Simulation summary

## Ba$_{3}$Be$_{3}$As$_{2}$PH$_{3}$ [R3]
PBEsol results
electron effective mass: 1.36 m_e

## Al5Ga2P6As [R3m]
PBEsol results
electron effective mass: 0.33 m_e

## C$_{6}$H$_{6}$N$_{2}$O$_{2}$Te [P$\bar{1}$], -2% biaxial strain in the (001) plane
rVV10 results
electron effective mass: 2.41 m_e

## hexagonal La$_{2}$O$_{3}$ [P$\bar{3}$m1]
r2SCAN results
electron effective mass: 1.34 m_e